DFT results

TlPbO(NO$_2$) [#12] by PBEsol -> net magnetization 0.0 μB per atom
KBrF$_6$ [#148] by PBE0 -> E$_f$ -1.4 eV/atom
NbNiB [P-62m] by r2SCAN -> G-modulus 135.4 GPa, Young's modulus E 348 GPa
elpasolite Rb$_2$NaAlF$_6$ by r2SCAN -> ρ$_{calc}$ 3.93 g/cm3, crystal binding energy relative to isolated atoms 4.60 eV/atom